Fe2RhPt6 (C2/m)
functional: r²SCAN
46 component of the elastic stiffness tensor in Voigt notation: 5.0 GPa

Sr<sub>4</sub>LaFe<sub>4</sub>CrO<sub>15</sub> (Cm, #8)
functional: r²SCAN+U
46 component of the elastic stiffness tensor in Voigt notation: -4.3 GPa

MnRhTeO<sub>6</sub> (P-31c, #163)
functional: r²SCAN+U
11 component of the elastic stiffness tensor in Voigt notation: 269 GPa
12 component of the elastic stiffness tensor in Voigt notation: 114 GPa
13 component of the elastic stiffness tensor in Voigt notation: 58.8 GPa
33 component of the elastic stiffness tensor in Voigt notation: 133 GPa
44 component of the elastic stiffness tensor in Voigt notation: 34.3 GPa
15 component of the elastic stiffness tensor in Voigt notation: -16.1 GPa

Sc<sub>3</sub>InSe (scandium indium selenide) (P2<sub>1</sub>/m, #11)
functional: r²SCAN
44 component of the elastic stiffness tensor in Voigt notation: 45.4 GPa
55 component of the elastic stiffness tensor in Voigt notation: 44.6 GPa
66 component of the elastic stiffness tensor in Voigt notation: 49.4 GPa
15 component of the elastic stiffness tensor in Voigt notation: -1.1 GPa
25 component of the elastic stiffness tensor in Voigt notation: -4.2 GPa
35 component of the elastic stiffness tensor in Voigt notation: -3.6 GPa

Y-Zr compound YZr<sub>5</sub> (P-62m, #189)
functional: r²SCAN
11 component of the elastic stiffness tensor in Voigt notation: 141 GPa
12 component of the elastic stiffness tensor in Voigt notation: 49.1 GPa
13 component of the elastic stiffness tensor in Voigt notation: 53.8 GPa
33 component of the elastic stiffness tensor in Voigt notation: 150 GPa
44 component of the elastic stiffness tensor in Voigt notation: 37.0 GPa

AgScCr2O7 (C2)
functional: r²SCAN+U
11 component of the elastic stiffness tensor in Voigt notation: 137 GPa
12 component of the elastic stiffness tensor in Voigt notation: 70.9 GPa
13 component of the elastic stiffness tensor in Voigt notation: 78.4 GPa
22 component of the elastic stiffness tensor in Voigt notation: 122 GPa
23 component of the elastic stiffness tensor in Voigt notation: 88.7 GPa
33 component of the elastic stiffness tensor in Voigt notation: 151 GPa

Ca-Cu compound Ca<sub>3</sub>Cu<sub>2</sub> (P4/mbm, #127)
functional: r²SCAN
11 component of the elastic stiffness tensor in Voigt notation: 51.3 GPa
12 component of the elastic stiffness tensor in Voigt notation: 23.8 GPa
13 component of the elastic stiffness tensor in Voigt notation: 27.3 GPa
33 component of the elastic stiffness tensor in Voigt notation: 45.7 GPa
44 component of the elastic stiffness tensor in Voigt notation: 18.3 GPa
66 component of the elastic stiffness tensor in Voigt notation: 12.1 GPa

Sc-Pd compound Sc<sub>3</sub>Pd<sub>4</sub> (R-3, #148)
functional: r²SCAN
15 component of the elastic stiffness tensor in Voigt notation: 0.6 GPa

Mg-Pt-Ag compound MgPt<sub>5</sub>Ag<sub>2</sub> (I4/mmm, #139)
functional: r²SCAN
11 component of the elastic stiffness tensor in Voigt notation: 237 GPa
12 component of the elastic stiffness tensor in Voigt notation: 174 GPa
13 component of the elastic stiffness tensor in Voigt notation: 154 GPa
33 component of the elastic stiffness tensor in Voigt notation: 231 GPa
44 component of the elastic stiffness tensor in Voigt notation: 76.0 GPa
66 component of the elastic stiffness tensor in Voigt notation: 86.4 GPa

Ta6O (C2/m)
functional: r²SCAN
11 component of the elastic stiffness tensor in Voigt notation: 348 GPa
12 component of the elastic stiffness tensor in Voigt notation: 182 GPa
13 component of the elastic stiffness tensor in Voigt notation: 172 GPa
22 component of the elastic stiffness tensor in Voigt notation: 318 GPa
23 component of the elastic stiffness tensor in Voigt notation: 181 GPa
33 component of the elastic stiffness tensor in Voigt notation: 347 GPa

Ba<sub>2</sub>Mn<sub>3</sub>As<sub>2</sub>O<sub>2</sub> (I4/mmm, #139)
functional: r²SCAN
11 component of the elastic stiffness tensor in Voigt notation: 130 GPa
12 component of the elastic stiffness tensor in Voigt notation: 44.8 GPa
13 component of the elastic stiffness tensor in Voigt notation: 37.9 GPa
33 component of the elastic stiffness tensor in Voigt notation: 84.4 GPa
44 component of the elastic stiffness tensor in Voigt notation: 47.6 GPa
66 component of the elastic stiffness tensor in Voigt notation: 57.5 GPa

zinc tantalate (P321, #150)
functional: r²SCAN
11 component of the elastic stiffness tensor in Voigt notation: 331 GPa
12 component of the elastic stiffness tensor in Voigt notation: 152 GPa
13 component of the elastic stiffness tensor in Voigt notation: 165 GPa
33 component of the elastic stiffness tensor in Voigt notation: 345 GPa
44 component of the elastic stiffness tensor in Voigt notation: 125 GPa
14 component of the elastic stiffness tensor in Voigt notation: 4.0 GPa

orthorhombic caustic soda
functional: r²SCAN+rVV10
remark: elastically unstable
44 component of the elastic stiffness tensor in Voigt notation: 19.0 GPa
55 component of the elastic stiffness tensor in Voigt notation: 35.1 GPa
66 component of the elastic stiffness tensor in Voigt notation: -11.4 GPa

CuCoP2O7 (P1)
functional: r²SCAN+U
24 component of the elastic stiffness tensor in Voigt notation: -15.4 GPa
25 component of the elastic stiffness tensor in Voigt notation: 17.1 GPa
26 component of the elastic stiffness tensor in Voigt notation: 30.7 GPa
34 component of the elastic stiffness tensor in Voigt notation: -6.0 GPa
35 component of the elastic stiffness tensor in Voigt notation: 51.5 GPa
36 component of the elastic stiffness tensor in Voigt notation: 19.1 GPa

La<sub>3</sub>Pt<sub>4</sub>Ge<sub>2</sub> (lanthanum platinum germanide) (C2/m, #12)
functional: r²SCAN
46 component of the elastic stiffness tensor in Voigt notation: -4.4 GPa

ordered Mg<sub>0.5</sub>Zn<sub>0.5</sub>Se (Pmc2<sub>1</sub>, #26)
functional: r²SCAN+rVV10
11 component of the elastic stiffness tensor in Voigt notation: 88.8 GPa
12 component of the elastic stiffness tensor in Voigt notation: 45.5 GPa
13 component of the elastic stiffness tensor in Voigt notation: 37.0 GPa
22 component of the elastic stiffness tensor in Voigt notation: 89.2 GPa
23 component of the elastic stiffness tensor in Voigt notation: 40.3 GPa
33 component of the elastic stiffness tensor in Voigt notation: 100 GPa